{"formula": "ZrTiNi2Si2", "sg": "R3m", "case": "on the lattice of ZrTiPt2Si2", "xc": "SevenNet-0+D3(BJ) (machine-learned potential)", "bulk modulus K [GPa]": 76}
{"formula": "Hf₈PtRu₃", "sg": "P4/mmm, no. 123", "xc": "DFT (PBEsol)", "bulk modulus K [GPa]": 163}
{"formula": "BiHInRb", "sg": "P3m1, no. 156", "case": "lattice parameters set to RbGaBiH values", "xc": "SG4", "bulk modulus K [GPa]": 31}
{"formula": "Co₂Pd₂Pt", "sg": "I4mm, no. 107", "xc": "EAM (force field)", "bulk modulus K [GPa]": 207}
{"formula": "AsC₂OZr₄", "sg": "R3̄m, no. 166", "xc": "SevenNet-l3i5 (machine-learned potential)", "bulk modulus K [GPa]": 191}
{"formula": "CaGe₄LaNi₄", "sg": "P4/mmm, no. 123", "xc": "MACE-MPA-0 (machine-learned potential)", "bulk modulus K [GPa]": 89}
{"formula": "CdHg₄S₅", "sg": "I4̄, no. 82", "xc": "vdW-DF2", "bulk modulus K [GPa]": 41}
{"formula": "Ba₂BiCl", "sg": "R3̄m, no. 166", "xc": "PET-OMAD-S (machine-learned potential)", "bulk modulus K [GPa]": 18}
{"formula": "Ga2Al2As3Sb", "sg": "P3m1", "xc": "HSE06 hybrid DFT", "bulk modulus K [GPa]": 68}
{"formula": "BiCoRh₂", "sg": "I4/mmm, no. 139", "xc": "SevenNet-l3i5 (machine-learned potential)", "bulk modulus K [GPa]": 182}
{"formula": "CaI₆RbSb", "sg": "P312, no. 149", "xc": "PET-MAD-S 1.6 (machine-learned potential)", "bulk modulus K [GPa]": 7}
{"formula": "NiPd₂Sn", "sg": "P4/nmm, no. 129", "xc": "HSE06 hybrid DFT", "bulk modulus K [GPa]": 170}
{"formula": "CoFe₂MnNi₂", "sg": "P2/m, no. 10", "xc": "DFT (PBEsol)", "bulk modulus K [GPa]": 226}
{"formula": "ZnIn2SnN4", "sg": "Pm", "xc": "SOGGA11", "bulk modulus K [GPa]": 133}
{"formula": "Pd₂Sn", "sg": "Cmc2₁, no. 36", "xc": "MACE-MPA-0 (machine-learned potential)", "bulk modulus K [GPa]": 110}
{"formula": "AlCo₄Ga₃", "sg": "R3̄m, no. 166", "xc": "r2SCAN meta-GGA", "bulk modulus K [GPa]": 202}
{"formula": "Al₃Ga₂InP₆", "sg": "R3, no. 146", "xc": "GFN1-xTB (tight binding)", "bulk modulus K [GPa]": 71}
{"formula": "plumbous oxide", "sg": "Fm3̄m, no. 225", "xc": "MACE-MPA-0 (machine-learned potential)", "bulk modulus K [GPa]": 94, "expt.": "PbO (massicot (β-PbO), Pbcm): bulk modulus 23 GPa (298 K, isothermal)"}
{"formula": "BeN₂OZn₃", "sg": "P4/mmm, no. 123", "xc": "DFT (PBEsol)", "bulk modulus K [GPa]": 153}
{"formula": "Sr2BiNbO6", "sg": "C2/m", "xc": "MACE-MPA-0 (machine-learned potential)", "bulk modulus K [GPa]": 123}
{"formula": "AuRhS₂", "sg": "P2/c, no. 13", "case": "lattice parameters set to AuCoS₂ values", "xc": "r2SCAN meta-GGA", "bulk modulus K [GPa]": 179}
{"formula": "InSr₂", "sg": "P6̄2m, no. 189", "xc": "r2SCAN meta-GGA", "bulk modulus K [GPa]": 23}
{"formula": "AgAl₄CuMo₁₀", "sg": "I4̄2m, no. 121", "xc": "SevenNet-0 (machine-learned potential)", "bulk modulus K [GPa]": 195}
{"formula": "Br₂₂C₁₀", "sg": "P1̄, no. 2", "xc": "r2SCAN+D3(BJ)", "remark": "doubtful: the cells may differ in a second way, such as a distortion that only some of them made, so their differences needn't come from the stated change", "bulk modulus K [GPa]": 11}
{"formula": "HfNb4", "sg": "C2/m", "case": "on the lattice of TiNb4", "xc": "r2SCAN meta-GGA", "bulk modulus K [GPa]": 188}
{"formula": "ZrNiSi3", "sg": "P2/m", "xc": "DFT (PBEsol)", "bulk modulus K [GPa]": 159}
{"formula": "C5H8Cl8V2O5", "sg": "P21/c", "xc": "r2SCAN+D3(BJ)", "bulk modulus K [GPa]": 10}
{"formula": "In₄PdPt", "sg": "P4/mmm, no. 123", "xc": "PET-OMat-S (machine-learned potential)", "bulk modulus K [GPa]": 75}
{"formula": "ytterbium diiodide", "sg": "Pnma, no. 62", "case": "lattice parameters set to EuI₂ values", "xc": "DFT (PBEsol)", "bulk modulus K [GPa]": 9}
{"formula": "AlV₂", "sg": "Fmmm, no. 69", "xc": "HSEsol", "bulk modulus K [GPa]": 182}
{"formula": "SSeTe₄Zn₆", "sg": "Cm, no. 8", "xc": "DFT (PBEsol)", "bulk modulus K [GPa]": 35}
{"formula": "CdHgTe₂", "sg": "P4/mmm, no. 123", "xc": "r2SCAN meta-GGA", "bulk modulus K [GPa]": 54}